DFT results

At the ωB97M-V//ωB97X-D3(BJ) level, the gas-phase dissociation MoCl2(NH2) → MoCl2 + NH2 (remark: not checked against measurements) shows a bond dissociation energy at 0 K of 3.63 eV. At the PBE0-D3(BJ)//ωB97X-D3(BJ) level, LaH₃ → LaH₂ + H (gas phase) (remark: not checked against measurements) shows a bond dissociation energy at 0 K of 2.78 eV. According to B2GP-PLYP-D3(BJ)//ωB97X-D3(BJ), the gas-phase dissociation SiMe(OH) → SiMe + OH (remark: not checked against measurements) has a bond dissociation energy at 0 K of 5.20 eV. At the CCSD(T)//ωB97X-D3(BJ) level, the gas-phase dissociation SiH2ClBr → SiHClBr + H (remark: not checked against measurements) shows a bond dissociation energy at 0 K of 3.87 eV.